DFT results

| crystal | symmetry | case | method | electric field gradient Vzz at the Ti site [10²¹ V/m²] | EFG asymmetry parameter η at Ti | quadrupolar coupling constant CQ for ⁴⁹Ti [MHz] | frequency of ⁴⁹Ti's highest NQR line [MHz] |
|---|---|---|---|---|---|---|---|
| Ti8N5 | P-4m2 | element: Ti | DFT (r2SCAN) | 4.86 | 0.77 | 29.05 | 5.91 |